Calculated properties

At the r²SCAN molecular dynamics level, the recoil ejection of SiF from the surface of initially clean Si(100)-p(2×2) (asymmetric dimers) with 3.4 F/nm² added (8.549 eV of recoil energy imparted along the outward normal to the entire SiF moiety, attached via 3 Si–Si bonds with its Si lying 1.52 Å beneath the topmost atom, 1.18 nm² simulation cell, 0 K, single run) shows a largest slab-atom displacement at the moment the ejected SiF comes clear of 1.53 angstrom.
According to r²SCAN molecular dynamics, the recoil ejection of Cl from the surface of (100)-oriented Si₀.₅Ge₀.₅ (2×1 reconstruction, starting termination of one H per dimer atom, subsequent HCl uptake of 4.9 nm⁻²) (individual trajectory of chlorine recoiling perpendicularly outward from the very top of the slab, initial kinetic energy 4.294 eV, 1 Cl–Si bond to the surface, 0 K, 1.22 nm² cell) has a largest slab-atom displacement at the moment the ejected Cl₃Si comes clear of 0.77 angstrom.
At the r²SCAN molecular dynamics level, the recoil ejection of OH from the surface of α-quartz SiO2(0001) with 9.7 geminal silanols per nm² (one run with OH recoiling as a unit at an initial 8.136 eV along the outward normal, bound to the surface by 1 O–Si bond, its O starting 0.01 Å below the uppermost atom, 1.44 nm² supercell at 0 K) shows a largest slab-atom displacement at the moment the ejected OH comes clear of 0.85 angstrom.